Computed values

NaVGe3O8 (space group P-1) by PBE+U → average volume per atom 14.9 Å^3/atom